Computed values

With DFT-r2SCAN, we obtain for Cu3AsS3Se (Aem2) a volume of 18.9 Å³ per atom.
Calculations on BiIn2P (P-4m2) with PBEsol+D3 yield a volume of 30.3 Å³ per atom.
With MS0, we obtain for CrSnO2 (P63/mmc) (spins parallel) a volume of 13.3 Å³ per atom.
Calculations on Ga2PN (Pmc21) with DFT-r2SCAN yield a volume of 15.4 Å³ per atom.
Calculations on RbKHfCl6 (I-4) with DFT-PBEsol yield a volume of 28.4 Å³ per atom.
Calculations on AlCr2YO6 (R3) (R3 ordering, 50% unlike pairs) with DFT-HSE06 (remark: not the ground state) yield a volume of 10.2 Å³ per atom.
Calculations on TiSnBr6 (Fm-3m) with rSCAN yield a volume of 40.0 Å³ per atom.
With r²SCAN+rVV10, we obtain for SnTe2 (P6_3mc) a volume of 31.9 Å³ per atom.
With DFT-PBEsol, we obtain for Zn3Au5 (P4/mmm) (biaxial ε∥ = +1%, (001) plane) a volume of 15.8 Å³ per atom.
With DFT-r2SCAN, we obtain for Zn2Sb2O7 (C2/m) (ε_[001] = -1.2%, uniaxial) a volume of 14.2 Å³ per atom.
Calculations on ZnPb4S4Se (R3m) with DFT-r2SCAN yield a volume of 25.3 Å³ per atom.
Calculations on CaYAg2Sn2 (P-3m1) with SOGGA yield a volume of 23.3 Å³ per atom.